DFT results

α-cristobalite SiO2(101) surface with 4.9 single silanol groups per nm², surface O atom (bonded to H and Si, and to Al of the adsorbate; 0.1 Å above the adsorbate-free surface's top heavy atom) beside intact adsorbed Al(NMe2)3, areal coverage of 0.61 per square nanometer by PBEsol ΔSCF on r2SCAN+rVV10 geometries (remark: its lab check passed, but had no case like this; at best metastable, as a reacted form is lower) → O 1s core ionization energy (relative to the vacuum level of the surface with no adsorbate, calibrated using one experimental peak) 539.83 eV, O 1s relative binding energy (substrate line set to zero) 1.89 eV
bare, unpassivated (110) NiAl, O atom (bonded to H and C) of intact adsorbed acetic acid, areal coverage of 1.08 per square nanometer by RPBE ΔSCF on r2SCAN+rVV10 geometries (remark: its lab check passed, but had no case like this; at best metastable, as a reacted form is lower) → O 1s binding energy (referenced to the Fermi level, calibrated to one measured line) 533.55 eV
OH-terminated amorphous Al2O3 (7.2 OH nm⁻²), surface O atom (bonded to H and Al, and to Mo of the adsorbate; 0.5 Å below the adsorbate-free surface's top heavy atom) beside intact adsorbed MoOCl4, areal coverage of 0.90 per square nanometer by PBEsol ΔSCF on r2SCAN+rVV10 geometries (remark: its lab check passed, but had no case like this; one small patch, and a learned potential made the glass; the surface is metastable, as it has a lower form) → O 1s core ionization energy (relative to the vacuum level of the surface with no adsorbate, calibrated using one experimental peak) 536.92 eV, O 1s relative binding energy (substrate line set to zero) 0.87 eV
OH-terminated m-HfO2(-111) (terminal OH: 2.3 nm⁻², bridging OH: 2.3 nm⁻²), surface O atom (bonded to H and Hf, and to Hf of the adsorbate; 0.1 Å above the adsorbate-free surface's top heavy atom) beside intact adsorbed HfF4, areal coverage of 0.76 per square nanometer by r2SCAN ΔSCF on r2SCAN+rVV10 geometries (remark: its lab check passed, but had no case like this) → O 1s core ionization energy (relative to the vacuum level of the surface with no adsorbate, calibrated using one experimental peak) 537.01 eV, O 1s relative binding energy (substrate line set to zero) 1.80 eV, O 1s CLS in the initial-state approximation, relative to the substrate peak 0.53 eV, ΔBE_final(O 1s) vs. substrate peak 1.27 eV
(010)-oriented monoclinic ZrO2 between two (001)-oriented TiN electrodes with O added at an areal density of 5.5 nm⁻², O atom (bonded to 1 Ti at 1.78 Å and 1 Zr at 2.04 Å with an angle of 149°; 2.0 Å from the defect's centre; 2.0 Å into the monoclinic ZrO2(010) from the electrode's outer plane) at a Ti vacancy (in the electrode's outer plane) in a stack by r2SCAN ΔSCF (remark: atoms' shifts narrowly missed their lab check; one small model of the interface; includes a wider rearrangement of the stack; atoms move off their sites; the oxide's binding energies are probably too high) → O 1s binding energy relative to the Fermi level, calibrated to one measured line 530.20 eV
amorphous InGaZnO4 with 6.9 OH per nm², surface O atom (bonded to H and Zn, and to Al of the adsorbate; 1.5 Å below the adsorbate-free surface's top heavy atom) beside reacted AlEt3 (split into C4H10Al (on O) and C2H5 (on Ga)), coverage 0.86 per nm² by PBEsol ΔSCF on r2SCAN+rVV10 geometries (remark: its lab check passed, but had no case like this; one small patch, and a learned potential made the glass; the surface is metastable, as it has a lower form; other products may be lower) → O 1s core ionization energy (relative to the vacuum level of the surface with no adsorbate, calibrated using one experimental peak) 536.63 eV, O 1s relative binding energy (substrate line set to zero) 1.99 eV
rutile GeO2 (110) surface after fluorination (5.6 × 10¹⁴ terminal and 5.6 × 10¹⁴ bridging F atoms/cm²) by HSE06 ΔSCF on r2SCAN+rVV10 geometries (remark: its lab check passed, but had no case like this) → interior O 1s XPS peak position (ca. 6 Å deep) on a vacuum-referenced binding-energy scale calibrated with one measured line 539.41 eV
amorphous Al2O3 between Mo(110) electrodes, O atom (bonded to 4 Al at 1.90 to 2.06 Å; 3.7 Å into the amorphous Al2O3 from the electrode's outer plane) in a stack by r2SCAN ΔSCF (remark: atoms' shifts narrowly missed their lab check; one small model of the interface; the stack has a lower, rebuilt form; the oxide's binding energies are probably too high) → O 1s binding energy relative to the Fermi level, calibrated to one measured line 531.78 eV